DFT results

the gas-phase EI fragmentation pathway TaCl4(OSiH3) + e⁻ → [TaCl4]⁺ + SiH3O + 2e⁻ was studied in B2GP-PLYP-D3(BJ)//ωB97X-D3(BJ) (remark: not checked against measurements), where its thermochemical threshold energy at 0 K equals 11.97 eV.
the gas-phase dissociative electron attachment e⁻ + dmbd → CH3C(CH2)C(CH)CH3 + H⁻ (parent molecule: 2,3-dimethyl-1,3-butadiene) was studied in PBE0-D3(BJ)//ωB97X-D3(BJ) (remark: not checked against measurements), where its thermochemical threshold energy at 0 K equals 4.02 eV.
Within B2GP-PLYP-D3(BJ)//ωB97X-D3(BJ), the gas-phase dissociative electron attachment e⁻ + CrOCl3 → CrOCl2⁻ + Cl (remark: not checked against measurements; spin-contaminated) is found to have a thermochemical threshold energy at 0 K of -1.00 eV.
Within B2GP-PLYP-D3(BJ)//ωB97X-D3(BJ), the gas-phase dissociative ionization e⁻ + CH2=CMeCOOMe → CH3C(CH2)CO⁺ + OCH3 + 2 e⁻ (parent molecule: methyl methacrylate) (remark: this method's mean absolute error is over its lab check's limit) is found to have a thermochemical threshold energy at 0 K of 10.78 eV.
CF3⁻ formation from gaseous CF3CH2I by electron-induced dipolar dissociation with loss of CH2I⁺ (parent molecule: 1,1,1-trifluoro-2-iodoethane) was studied in PBE0-D3(BJ)//ωB97X-D3(BJ) (remark: not checked against measurements), where its thermochemical threshold energy at 0 K equals 10.89 eV.
Within r2SCAN-D4//ωB97X-D3(BJ), the gas-phase dissociative electron attachment e⁻ + InHI2 → InI2⁻ + H (remark: not checked against measurements) is found to have a thermochemical threshold energy at 0 K of -0.61 eV.
Within CCSD(T)//ωB97X-D3(BJ), the electron-attachment-induced cleavage of vapor-phase TaOF3 into neutral TaOF2 and the atomic fluorine anion (remark: not checked against measurements) is found to have a thermochemical threshold energy at 0 K of 3.18 eV.
the gas-phase electron–Si(O)H(OH) collision process yielding the SiH(OH)⁺ fragment ion, a neutral O atom and 2 free electrons was studied in B2GP-PLYP-D3(BJ)//ωB97X-D3(BJ) (remark: not checked against measurements), where its thermochemical threshold energy at 0 K equals 14.90 eV.